Ga4AlPN6 [R3]
functional: r2SCAN+rVV10
computed band gap: 2.02 eV

Ir3Co4 [R3m], -2% uniaxial deformation along [1-100]
functional: HSE06
magnetic moment: 1.16 μB/atom

Fe4CoSb4 [I4/m]
functional: LDA
computed band gap: 0.00 eV

Ni8Al [I4/mmm]
functional: PET-OMat-S (machine-learned potential)
shear modulus (Hill average): 86.96 GPa
Young's modulus (Hill average): 227.3 GPa
elastic constant C11: 341.9 GPa
elastic constant C12: 84.84 GPa
elastic constant C13: 162.4 GPa
elastic constant C33: 263.7 GPa

Cs2TeCl4I2 [I4/m]
functional: r2SCAN
volume: 37.6 Å³/atom

MnTiMoCo [P4mm]
functional: PBEsol
lowest optical phonon at the zone centre (negative if imaginary): 164.6 cm⁻¹

WMoGeSi3 [P4mm], +1.5% isotropic strain within the (001) plane
functional: LAK
density of states within about 0.2 eV of the Fermi level: 0.071 states/eV per atom

Bi2Sb2STe5 [R3m], -1% uniaxial deformation along [11-20]
functional: r2SCAN+D3(BJ)
computed band gap: 0.54 eV

Sn9Si7 [P3m1], pressurized to 6 GPa
functional: r2SCAN
change in volume: -8.410 %

Lu2SSe2 [Immm]
functional: r2SCAN
formation energy: -2.15 eV/atom

In2Cu3SnSb3 [Cm], -3% uniaxial strain along [010]
functional: PBEsol
uniaxial stress, positive in tension: -0.264 GPa

Nb2IrCo [R-3m]
functional: HSE06
remark: doubtful: the cell isn't fully relaxed
formation energy: -0.36 eV/atom

CoPSe4 [C2/m]
functional: BEEF-vdW
remark: doubtful: it includes the strain energy of another functional's geometry
formation energy: -0.14 eV/atom

TiPd2Ag4 [C2/m]
functional: WC
computed band gap: 0.00 eV

Fe3CoPt4Ni4 [Pmm2], shear strain of +1.8% between the [001] and [100] directions
functional: PBEsol
magnetic moment: 1.21 μB/atom

LaYO3 [P-6m2]
functional: HSE06
computed smallest direct gap: 3.519 eV
hole mass (harmonic mean over directions): 1.553 m_e

Sn3Si4Ge7 [R3m], R3m atomic arrangement with 29% mixed pairs
functional: PET-OMat-S (machine-learned potential)
volume: 25.2 Å³/atom

fcc Au
functional: PBEsol
remark: doubtful: two programs disagree under PBEsol
reflectance at 589 nm: 65.79 %
refractive index at 589 nm: 1.032
extinction coefficient at 589 nm: 2.817
refractive index at 193 nm: 1.633
lab value: refractive index = 0.2 (at 600 nm, interference layer reflectometry)

In5MnPt6 [Immm]
functional: PBEsol
density of states within about 0.4 eV of the Fermi level: 0.411 states/eV per atom
spin polarisation near the Fermi level: -5.07 %
largest spin moment on one atom: 3.840 μB

Zr5S4 [I4/m], -0.75% biaxial strain in the (001) plane
functional: SevenNet-l3i5 (machine-learned potential)
volume: 21.0 Å³/atom

RbCl2 [I4/mmm], +3% (110) biaxial strain, out-of-plane dimension fixed
functional: HISS
computed smallest direct gap: 5.238 eV
energy relative to the unstrained cell: 4.229 meV/atom
mean in-plane stress, positive in tension: 0.544 GPa

W3Mo4 [Fmm2]
functional: EAM (force field)
remark: without LO-TO splitting
highest zone-center phonon: 275 cm-1

Mo3RuIrPt [Amm2], pressurized to 4 GPa
functional: revTPSS
density of states within about 0.4 eV of the Fermi level: 0.778 states/eV per atom

argyrodite Li6PSe5Cl
functional: SevenNet-0 (machine-learned potential)
remark: without LO-TO splitting
highest zone-center phonon: 421 cm-1